First-principles data

According to r2SCAN+D3(BJ)-ATM, ordered LiTe0.5S0.5 (Cm) (remark: doubtful: it includes the strain energy of another functional's geometry) has an energy of mixing from LiS and LiTe in the P-1 structure of 40.66 meV/atom.